DFT results

When surface-bound SiCl3I on silicon-terminated C54-TiSi2(111) is calculated with r²SCAN+rVV10//rev-vdW-DF2 (remark: the same calculation in rev-vdW-DF2 missed its lab check on binding energies), the adsorption free energy in the harmonic approximation at 200 °C and 10 Pa is 0.82 eV, the adsorption free energy in the harmonic approximation at 300 °C and 10 Pa is 1.07 eV and the adsorption free energy in the harmonic approximation at 400 °C and 10 Pa is 1.32 eV.